[DFT-HSE06] HfGe2 (C2/c, #15), Zr at the Hf position (ZrHf), substituted fraction x = 1/10: DOS near EF (about ±0.4 eV) = 0.237 states/eV per atom
[DFT-HSE06] chalcopyrite-type CuPN2, In at the Cu position (InCu), 12.5% In substitution: computed largest energy gap near the Fermi level = 1.673 eV, computed energy gap between occupied and unoccupied states = 0.723 eV
[DFT-r2SCAN] RhMn2Se4 (P1, #1), neutral missing Mn atom (VMn) (6-fold site), 35-atom cell, μi = μi(pure element): E_form = 1.5 eV
[DFT-PBEsol] InAsS (P2_1/m, #11): unit cell dimension a = 3.967 Å, lattice parameter b = 3.844 Å, lattice parameter c = 8.414 Å, ρ_calc = 5.750 g/cm3, ⟨dNN⟩ = 2.543 Å, average distance d_avg from As to the 3 nearest atoms = 2.573 Å
[DFT-r2SCAN] AlCo7 (Fm-3m, #225), neutral Al antisite on the Co site (AlCo) (next to 12 Co), 32-site supercell (remark: doubtful): cell spin magnetic moment = 43.71 Bohr magnetons
[DFT-HSE06] MgCd3Hg2Te6 (P3m1), Ag substituting for Cd (site 1 of 3), 1 in 9: computed energy gap between occupied and unoccupied states = 0.000 eV
[DFT-PBEsol] Mo3NbTi2 (C2, #5), Hf at the Mo position (HfMo) (next to 6 Mo, 4 Nb and 4 Ti), substituted fraction x = 1/12: substitution energy = 0.6 eV
[DFT-HSE06] AlGa2N2As (1 0 0) (Imm2, #44), 3.4 Å thin film: conduction band minimum below the vacuum level = 3.4 eV
[DFT-HSE06] GaS (I4/mcm): computed band gap Eg = 0.7 eV; vs measured: GaS (P63/mmc): band gap = 2.5 eV
[DFT-PBEsol] UCsO3Cl (P2_1/m, #11): static dielectric constant κ = 10
[DFT-PBEsol] Ni5Pt6Si (0 1 0) (Cmmm, #65), 11.5 Å thin film: magnetic moment = 0.3 μB per atom
[DFT-HSE06] HfZr4CN4 (Imm2), (010) surface, 4.6 Å film: computed band gap Eg = 0.0 eV
[r2SCAN+rVV10] LaCrOSe2 (C2/m), (010) surface, 3.9 Å film: magnetic moment = 0.6 μB per atom
[HSE12s] TaIrSi (Pnma), (001) surface, 3.6 Å film: computed band gap Eg = 0.0 eV
[rVV10] LaAsS (Pnma, #62), P at the S position (PS), substituted fraction x = 1/8: cell spin magnetic moment = 0.985 Bohr magnetons, largest single-site spin moment (m_max) = 0.226 Bohr magnetons
[DFT-r2SCAN] ZnAgPt2Sc4 (11-20) (R-3m, #166), 7.0 Å thin film: ⟨dNN⟩ = 2.778 Å, slab thickness d between the centres of the outermost atoms = 4.808 Å, separation of the closest pair of atoms = 2.640 Å
[rVV10] Bi2STeI2 (Pm, #6), 2D form, layer number N = 1: cleavage energy = 0.3 J/m2
[PET-OMat-S (machine-learned potential)] Y4Se3O2 (C2/m), Te substituting for Se (6-fold site), 1 in 9: substitution energy = 1.4 eV
[DFT (LDA)] InYO3 (P6_3cm, #185), Ca at the Y position (CaY) (site 2 of 2), substituted fraction x = 1/6: cell spin magnetic moment = 0.979 Bohr magnetons, largest single-site spin moment (m_max) = 0.107 Bohr magnetons
[DFT-PBEsol] InAgMg2S4 (0 1 0) (Cm, #8), 4.1 Å thin film: ionisation energy = 6.0 eV
[DFT-HSE06] Zn2CaSrSi2 (11-20) (P-3m1, #164), 8.4 Å thin film: conduction band minimum below the vacuum level = 2.9 eV
[PBEsol+D3(BJ)] In2PAs (11-20) (P-6m2, #187), 9.7 Å thin film (remark: doubtful: it includes the strain energy of another functional's geometry): specific surface energy = 1.0 J/m2
[DFT-r2SCAN] cubic Laves phase Cr2Ta, Na at the Ta position (NaTa), substituted fraction x = 1/8: DOS near EF (about ±0.4 eV) = 0.703 states/eV per atom
[DFT-HSE06] InMnTi2 (P4/mmm, #123): computed band gap Eg = 0.0 eV